PBEsol on HSE06 geometries predicts that N_i–Al_Ga in hexagonal GaN (charge 0, spin 1/2, about C1 symmetry, nucleus: Ga with 4 N at 1.91 to 1.95 Å, 5.38 Å from the atom with the most spin) (remark: the isotropic part lacks core polarization) has an isotropic ⁶⁹Ga hyperfine coupling a of 12.3 MHz and an axial ⁶⁹Ga hyperfine coupling b (A∥ = a + 2b) of 1.34 MHz.